| compound | space group | system | functional | remark | result |
|---|---|---|---|---|---|
| loss of one H atom from adsorbed CCNH2 to the Ni/Si-terminated NiSi(111) surface, leaving CCNH* and H* | - | - | r2SCAN+rVV10//rev-vdW-DF2 | not checked against measurements | reaction energy (each species adsorbed separately) -0.67 eV |
| wurtzite AlN co-doped with Zn (8.33% of cation sites) and Zr (8.33% of cation sites) | - | (0001) film, equibiaxial strain +1%, one SQS realization, cell contents Al40Zn4Zr4N48 | HSE06 on r2SCAN+rVV10 geometries | this method missed its lab check | theoretical band gap (counting any defect levels) 3.50 eV |
| reaction Al(C2H5)(acac)* → Al(acac)* + C2H5* on Al/Co-terminated CoAl(110) | - | acac: acetylacetonate | harmonic transition-state theory on r2SCAN+rVV10//rev-vdW-DF2 | the same calculation in rev-vdW-DF2 missed its lab check on barriers; the program warned about an electronic state; the slab's lower magnetic state isn't used | log10 of the forward rate constant in s⁻¹ (200 °C) 7.1; log10 of the forward rate constant in s⁻¹ (300 °C) 8.4; log10 of the forward rate constant in s⁻¹ (400 °C) 9.4 |
| amorphous multicomponent oxide with In, Ga and Zn cations in a mole ratio of 4:1:1 | - | O atom (of a hydroxyl; neighbours Zn at 2.08 Å (which has 4 O), In at 2.17 Å (5 O), In at 2.31 Å (5 O); H at 1.009 Å; 1.01 Å from the defect) at interstitial H (charge +1; as a hydroxyl; nearest metals Zn at 2.4 Å, In at 2.5 Å, In at 2.6 Å, In at 2.7 Å and In at 2.7 Å) | HSE06 ΔSCF on r2SCAN geometries | a learned potential made the glass; without the cell's charged background, about 0.2 eV higher per unit of positive charge | core-level O 1s binding-energy shift (relative to its element's mean in the defect-free film) 1.21 eV |
| the reaction MoO(PhEt)* → Mo(PhEt)* + O* on Mo(110) | - | PhEt: ethylbenzene | RPBE//rev-vdW-DF2 | this method puts whole depositions too far uphill | reaction energy (each species adsorbed separately) -0.27 eV |
| regular Si-O bond near the a-SiO2/a-InGaZnO4 interface | - | 0.1 Å into the amorphous InGaZnO4 from interface 2, total charge 0, reaction: Si-O + H2 → Si-H + H-O | HSE06 | one path at one site in one model; an end point may not be fully relaxed; more than one step, with one saddle converged; the path dips below its end; the products have a lower arrangement; not checked against measurements | reverse barrier 0.59 eV |
| amorphous Al2O3 with 7.2 F per nm² | - | B atom (bonded to 3 F, and to O of the surface) of intact adsorbed BF3, coverage 0.90 per nm² | r2SCAN on r2SCAN+rVV10 geometries | one small patch, and a learned potential made the glass; the surface is metastable, as it has a lower form; a bond of the surface opens | Bader charge of B (ground state) 2.45 e; Bader charge of B (with the core hole, counting its charge) 2.28 e; adsorbate's gain of Bader electrons with the core hole (which overstates the charge transfer) 0.49 |
| OH-terminated amorphous SiO2 (4.1 OH nm⁻²) | - | reaction O-H* + Ru(dmbd)(CO)3 → O-Ru(CO)3(dmbd·H)* (Ru(dmbd)(CO)3 = tricarbonyl(2,3-dimethylbutadiene)ruthenium) at a full inhibitor layer of acetic acid (bound by AcOH + OH* → C2H3O2* + H2O; 3.4 per nm²), less one molecule per cell,, supercell area 1.45 nm², p_gas = 10 Pa | transition-state theory on HSE06-D3(BJ)//r2SCAN+rVV10 | not checked against measurements; one patch of a glass that a learned potential made; the slab has a lower form; with estimated vibrations | Arrhenius activation energy of the reaction from the adsorbed state (250 °C) 1.33 eV; log10 of the rate constant of the reaction from the adsorbed state in s⁻¹ (250 °C) -0.1; log10 of the reverse rate constant in s⁻¹ (250 °C) 3.5; log10 of the forward rate per site in s⁻¹, ignoring the reverse reaction (250 °C) -8.2 |
| amorphous In-Ga-Zn oxide (In:Ga:Zn = 2:1:1) | - | O atom (bonded to 2 In and 1 Ga; 3.56 Å from the defect) at interstitial H (charge +1; as a hydroxyl; nearest metals In at 2.6 Å, In at 2.8 Å, In at 2.8 Å, In at 3.0 Å and Ga at 3.1 Å) | r²SCAN | not checked against measurements; a learned potential made the glass; without the cell's charged background, about 0.2 eV higher per unit of positive charge; with the core hole its sign may differ | initial-state O 1s binding-energy shift (relative to its element's mean in the defect-free film) -0.14 eV; initial-state O 1s binding-energy shift (relative to the same atom without the defect) 0.11 eV |
| reaction Ir(O2CH)3(g) + e⁻ → Ir(O2CH)2(g) + O2CH⁻(g) | - | - | PBE0-D3(BJ)//ωB97X-D3(BJ) | not checked against measurements | thermochemical threshold energy at 0 K -0.07 eV |
| HfCo2Si2 | I4/mmm | - | r²SCAN | not checked against measurements | Fermi surface area summed over both spins 24.0 Å⁻²; mean Fermi velocity 5.33 ×10⁵ m/s; density of states at the Fermi level 0.397 states/(eV atom) |
| amorphous In-Ga oxide (In:Ga = 1:2) | - | O atom (bonded to 1 In and 2 Ga at 1.85 to 2.17 Å), defect-free, quenched sample 1 | r²SCAN | such values missed their lab check; a learned potential made the glass | quadrupole coupling C_Q of ¹⁷O 6.17 MHz; field-gradient asymmetry η 0.06 |
| IrSi | Pnma | Si vacancy | r²SCAN | not checked against measurements; the perfect crystal would probably distort at 0 K; a lower path may exist; the crystal distorts easily, so it may depend on the cell; an unusually small prefactor, for which the harmonic approximation is untested | Vineyard attempt frequency (along a) 0.087 THz |
| 3C-SiC (F-43m) with Bi on 6.25% of the C sites (3.0×10²¹ cm⁻³) | - | periodic array of neutral dopants, at the undoped r2SCAN lattice, no spin-orbit coupling | LAK on r2SCAN geometries | the same calculation in HSE06 missed its lab check | optical effective mass (undoped host with as many electrons in rigid bands) 0.419 m_e; unscreened plasma energy (undoped host with as many electrons in rigid bands) 3.15 eV |
| amorphous multicomponent oxide with In, Ga and Zn cations in a mole ratio of 1:1:2 | - | O atom (of a hydroxyl; neighbours In at 2.08 Å (which has 5 O), In at 2.28 Å (4 O), Zn at 2.29 Å (5 O); H at 0.986 Å; 0.99 Å from the defect) at interstitial H (charge -1; as a hydroxyl; nearest metals Zn at 2.3 Å, In at 2.5 Å, In at 2.8 Å, Zn at 2.8 Å and Ga at 3.1 Å) | r²SCAN | not checked against measurements; a learned potential made the glass; it may ionize in a larger cell; metals trap two of the electrons, and in HSE06 such forms are almost never as stable as charge +1; includes a lasting rearrangement of the glass; without the cell's charged background, about 0.2 eV higher per unit of positive charge; with the core hole its sign may differ | initial-state O 1s binding-energy shift (relative to its element's mean in the defect-free film) 0.90 eV; initial-state O 1s binding-energy shift (relative to the same atom without the defect) 1.33 eV |
| vacuum-separated HfO2 (111) slab containing 5 cation planes and constructed from the non-centrosymmetric orthorhombic structure (space group Pca2_1) | - | biaxially strained by +3%, bare surfaces, polar axis [001] | r2SCAN+rVV10 | not checked against measurements; the k-mesh can miss a band edge | electron affinity (from the bulk band edge, polarization's positive face) 1.91 eV; electron affinity (from the bulk band edge, polarization's negative face) 2.72 eV |